DFT results

tetragonal Fr2ZnH4 (No. 139) by DFT-PBEsol -> hole mass (harmonic mean over directions) 0.858 m_e, shear modulus (Hill average) 13.12 GPa, Young's modulus (Hill average) 31.11 GPa, elastic constant C11 37.19 GPa, elastic constant C12 11.26 GPa
trigonal AgB (No. 164) by DFT-HSE06 -> calculated band gap 0.0 eV
tetragonal TiAu4 (No. 87) by DFT-r2SCAN -> volume 17 Å³ per atom
tetragonal TiNb2Ru3 (No. 123) by DFT-HSE06 -> density of states within about 0.4 eV of the Fermi level 0.702 states/eV per atom
Fr2NaScBr2Cl4 (I4/mmm) by r²SCAN+SOC -> hole mass (harmonic mean over directions) 1.606 m_e
CsAgSn2O3 (C2) by DFT-r2SCAN -> volume 23 Å³ per atom
monoclinic ordered Zn0.5Hg0.5Se (No. 8) by DFT-r2SCAN -> lowest optical phonon at the zone centre (negative if imaginary) 16.85 cm⁻¹
cubic Co2AlSi (No. 225), -0.8% biaxial strain in the (110) plane by DFT (LDA) -> volume 10 Å³ per atom
cubic Pd7Co (No. 225) by DFT-HSE06 -> calculated band gap 0.0 eV
BaMg2Zn2 (Cmmm) by r²SCAN+SOC (remark: doubtful) -> density of states within about 0.2 eV of the Fermi level 0.554 states/eV per atom
monoclinic H2CdO2 (No. 8), +2% biaxial strain in the (001) plane by DFT-PBEsol -> static dielectric constant 9
trigonal Ni2In3 (No. 164), +2% biaxial strain in the (11-20) plane by DFT-r2SCAN -> lattice constant a 4.422 Å, lattice constant c 5.416 Å, density 8.521 g/cm³, mean distance to the nearest neighbour 2.649 Å, shortest distance from In to its first shell of neighbours 2.633 Å, longest distance from In to its first shell of neighbours 3.222 Å [observed: unstrained Ni2In3 (δ', D5_13, P-3m1): a = 4.387, c = 5.295 Å]
trigonal MgCd2STe2 (No. 156) by MACE-MPA-0 (machine-learned potential) -> volume 32 Å³ per atom
InB3N4 (P-4m2) by DD-RSH-CAM -> calculated band gap 3.3 eV
orthorhombic YPb2 (No. 63), +1.5% biaxial strain in the (100) plane, other dimensions held by DFT-r2SCAN -> lowest optical phonon at the zone centre (negative if imaginary) 28.82 cm⁻¹
rhombohedral ordered Hg0.4Zn0.6S (No. 160), +1% uniaxial strain along [11-20] by DFT-HSE06 -> lowest optical phonon at the zone centre (negative if imaginary) 25.19 cm⁻¹